Computed values

r2SCAN gives Ba4CaTi5O15 in P4/mmm a magnetic moment of 0.00 μB/atom.
r2SCAN+rVV10 predicts that BZBP in Pmn21 has a magnetic moment of 0.00 μB/atom.
r2SCAN+rVV10 predicts that Y3MgIn2 in P-3m1 has a magnetic moment of 0.00 μB/atom.
r2SCAN+rVV10 predicts that Mn7GeN2 in Fm-3m has a magnetic moment of 0.34 μB/atom.
r2SCAN predicts that Hf3BN2 in Cmcm has a magnetic moment of 0.00 μB/atom.
r2SCAN predicts that Sr2CdZn3 in Cm has a magnetic moment of 0.00 μB/atom.
r2SCAN+rVV10 gives titanium trisulfide in P21/m a magnetic moment of 0.00 μB/atom.
r2SCAN predicts that MnRu3 in P63/mmc has a magnetic moment of 0.29 μB/atom.
r2SCAN+rVV10 gives AgCdInS3 in I-42d a magnetic moment of 0.00 μB/atom.
r2SCAN+rVV10 gives HfZr3Si2 in Fmm2 a magnetic moment of 0.00 μB/atom.
r2SCAN+rVV10 predicts that Be2Sn2AsP3 in C2 has a magnetic moment of 0.00 μB/atom.
r2SCAN+D4 predicts that GeSeS in P21/c has a magnetic moment of 0.00 μB/atom.
r2SCAN+rVV10 gives BaAg2SnS4 in I-42m a magnetic moment of 0.00 μB/atom.
PBEsol gives WC-type ZrSe a magnetic moment of 0.00 μB/atom.
r2SCAN+rVV10 predicts that CuNbO3F in P-1 has a magnetic moment of 0.00 μB/atom.
PBEsol predicts that ZrTi3N4 in Cmmm has a magnetic moment of 0.00 μB/atom.
r2SCAN+U predicts that MnGe(BO3)2 in R-3 has a magnetic moment of 0.00 μB/atom.
PBEsol predicts that La3Cr2N6 in I4/mmm has a magnetic moment of 0.00 μB/atom.
r2SCAN gives BeHfTe in P4/nmm a magnetic moment of 0.00 μB/atom.
r2SCAN gives Ta2Ge in I4/mcm a magnetic moment of 0.00 μB/atom.
PBEsol predicts that La3Al2Sn2 in Immm (remark: the magnetic order is undecided) has a magnetic moment of 0.12 μB/atom.
r2SCAN+rVV10 predicts that Hg4CdTe4Se in I-4 has a magnetic moment of 0.00 μB/atom.
r2SCAN gives MgPd4Ag in Cmmm a magnetic moment of 0.00 μB/atom.
PBEsol gives Au in Fm-3m a magnetic moment of 0.00 μB/atom.